According to r2SCAN meta-GGA, AuAl2 (Fm-3m) (fluorite phase, (001)[110] shear deformation with the remaining strain components free to relax) (remark: past the first instability in r2SCAN) has an E_strain at shear strain γ = 14% of 61.7 meV atom⁻¹, an E_strain at shear strain γ = 17.5% of 96.6 meV atom⁻¹, an E_strain at shear strain γ = 21% of 138.7 meV atom⁻¹, an E_strain at shear strain γ = 22.8% of 162.1 meV atom⁻¹, an E_strain at shear strain γ = 24.5% of 186.1 meV atom⁻¹ and an E_strain at shear strain γ = 26.2% of 209.4 meV atom⁻¹.

At the r2SCAN meta-GGA level, ZrO2 (Pca2_1) (polar orthorhombic cell, lattice parameters b < c < a, [001] uniaxial tension, remaining stresses fully relaxed) shows an elastic strain energy per atom under a tensile strain of 1% of 1.2 meV atom⁻¹, an elastic strain energy per atom under a tensile strain of 2.5% of 7.3 meV atom⁻¹, an elastic strain energy per atom under a tensile strain of 5% of 28.5 meV atom⁻¹, an elastic strain energy per atom under a tensile strain of 6.2% of 43.6 meV atom⁻¹, an elastic strain energy per atom under a tensile strain of 7.5% of 61.0 meV atom⁻¹ and an elastic strain energy per atom under a tensile strain of 7.9% of 66.8 meV atom⁻¹.

At the r2SCAN meta-GGA level, Ge (P6_3/mmc) (hexagonal-diamond structure, in tension along [0001], other stresses relaxed) shows an elastic strain energy per atom under a tensile strain of 1% of 1.2 meV atom⁻¹, an elastic strain energy per atom under a tensile strain of 2.5% of 7.4 meV atom⁻¹, an elastic strain energy per atom under a tensile strain of 5% of 27.9 meV atom⁻¹, an elastic strain energy per atom under a tensile strain of 7.5% of 59.3 meV atom⁻¹, an elastic strain energy per atom under a tensile strain of 10% of 99.4 meV atom⁻¹ and an elastic strain energy per atom under a tensile strain of 12.5% of 145.8 meV atom⁻¹.

At the DFT (PBEsol) level, Co (P6_3/mmc) ([2-1-13] tensile deformation with full transverse and shear relaxation) shows an elastic strain energy per atom under a tensile strain of 1% of 1.0 meV atom⁻¹, an elastic strain energy per atom under a tensile strain of 2.5% of 6.3 meV atom⁻¹, an elastic strain energy per atom under a tensile strain of 5% of 23.2 meV atom⁻¹ and an elastic strain energy per atom under a tensile strain of 7.5% of 47.9 meV atom⁻¹.

According to r2SCAN meta-GGA, Pd2Al3 (P-3m1) (D5₁₃ lattice, pulled along [2-1-10], other five stress components held at zero) has an elastic strain energy per atom under a tensile strain of 1% of 0.9 meV atom⁻¹, an elastic strain energy per atom under a tensile strain of 2.5% of 5.7 meV atom⁻¹, an elastic strain energy per atom under a tensile strain of 5% of 22.1 meV atom⁻¹, an elastic strain energy per atom under a tensile strain of 7.5% of 47.6 meV atom⁻¹, an elastic strain energy per atom under a tensile strain of 10% of 81.2 meV atom⁻¹ and an elastic strain energy per atom under a tensile strain of 12.5% of 121.1 meV atom⁻¹.

According to r2SCAN meta-GGA, AlP (F-43m) (in tension along [111], other stresses relaxed) has an elastic strain energy per atom under a tensile strain of 15% of 196.4 meV atom⁻¹, an elastic strain energy per atom under a tensile strain of 17.5% of 252.6 meV atom⁻¹ and an elastic strain energy per atom under a tensile strain of 20% of 308.3 meV atom⁻¹.

At the r2SCAN meta-GGA level, VN (Fm-3m) (pure shear stress on the (110) plane in the [1-10] direction) (remark: in r2SCAN the structure is unstable, or nearly so, even before it's strained; run without spin, though a magnetic state lies lower at the highest stress) shows an E_strain at shear strain γ = 21% of 217.9 meV atom⁻¹, an E_strain at shear strain γ = 24.5% of 272.2 meV atom⁻¹ and an E_strain at shear strain γ = 28% of 324.4 meV atom⁻¹.

At the r2SCAN meta-GGA level, Pd2Si (P-62m) (Fe2P prototype, [0001] tensile loading, all other stresses zero) (remark: past the first instability in r2SCAN) shows an elastic strain energy per atom under a tensile strain of 12.5% of 51.5 meV atom⁻¹, an elastic strain energy per atom under a tensile strain of 15% of 75.0 meV atom⁻¹, an elastic strain energy per atom under a tensile strain of 17.5% of 102.7 meV atom⁻¹, an elastic strain energy per atom under a tensile strain of 20% of 134.4 meV atom⁻¹, an elastic strain energy per atom under a tensile strain of 22.5% of 169.3 meV atom⁻¹ and an elastic strain energy per atom under a tensile strain of 25% of 207.1 meV atom⁻¹.

According to r2SCAN meta-GGA, GaN (F-43m) (pure shear stress on the (111) plane in the [1-10] direction) has an E_strain at shear strain γ = 1.4% of 0.6 meV atom⁻¹, an E_strain at shear strain γ = 3.5% of 3.6 meV atom⁻¹, an E_strain at shear strain γ = 7% of 14.1 meV atom⁻¹, an E_strain at shear strain γ = 10.5% of 31.2 meV atom⁻¹, an E_strain at shear strain γ = 14% of 54.4 meV atom⁻¹ and an E_strain at shear strain γ = 17.5% of 83.1 meV atom⁻¹.

According to r2SCAN meta-GGA, an ordered substitutional alloy with Ta occupying 1/16 of the Mo sites in Mo (Im-3m) (neutral Mo15Ta supercell, space group Pm-3m, uniaxial tension along [100], transverse stresses relaxed) has an elastic strain energy per atom under a tensile strain of 1% of 1.9 meV atom⁻¹, an elastic strain energy per atom under a tensile strain of 2.5% of 11.8 meV atom⁻¹, an elastic strain energy per atom under a tensile strain of 5% of 44.5 meV atom⁻¹, an elastic strain energy per atom under a tensile strain of 7.5% of 94.8 meV atom⁻¹, an elastic strain energy per atom under a tensile strain of 10% of 158.1 meV atom⁻¹ and an elastic strain energy per atom under a tensile strain of 12.5% of 228.4 meV atom⁻¹.

At the r2SCAN meta-GGA level, FeAl (Pm-3m) (pure shear stress on the (112) plane in the [-1-11] direction) (remark: a lower, probably false magnetic state was set aside; run without spin, though a magnetic state lies lower at the highest stress) shows an E_strain at shear strain γ = 1.4% of 0.6 meV atom⁻¹, an E_strain at shear strain γ = 3.5% of 3.9 meV atom⁻¹ and an E_strain at shear strain γ = 7% of 15.2 meV atom⁻¹.

According to r2SCAN meta-GGA, ZnS (F-43m) (pure shear stress on the (111) plane in the [11-2] direction) has an E_strain at shear strain γ = 42% of 183.5 meV atom⁻¹, an E_strain at shear strain γ = 45.5% of 208.0 meV atom⁻¹, an E_strain at shear strain γ = 49% of 232.8 meV atom⁻¹, an E_strain at shear strain γ = 52.5% of 257.4 meV atom⁻¹, an E_strain at shear strain γ = 56% of 281.3 meV atom⁻¹ and an E_strain at shear strain γ = 59.5% of 303.1 meV atom⁻¹.

According to r2SCAN meta-GGA, CdTe (F-43m) (pure shear stress on the (110) plane in the [1-10] direction) has an E_strain at shear strain γ = 21% of 38.4 meV atom⁻¹, an E_strain at shear strain γ = 24.5% of 51.1 meV atom⁻¹, an E_strain at shear strain γ = 28% of 65.2 meV atom⁻¹, an E_strain at shear strain γ = 31.5% of 80.7 meV atom⁻¹, an E_strain at shear strain γ = 35% of 97.3 meV atom⁻¹ and an E_strain at shear strain γ = 38.5% of 115.8 meV atom⁻¹.

At the r2SCAN meta-GGA level, Ta (Im-3m) (pure shear stress on the (123) plane in the [-1-11] direction) shows an E_strain at shear strain γ = 1.4% of 0.6 meV atom⁻¹, an E_strain at shear strain γ = 3.5% of 3.8 meV atom⁻¹, an E_strain at shear strain γ = 7% of 15.5 meV atom⁻¹, an E_strain at shear strain γ = 10.5% of 33.8 meV atom⁻¹ and an E_strain at shear strain γ = 14% of 55.8 meV atom⁻¹.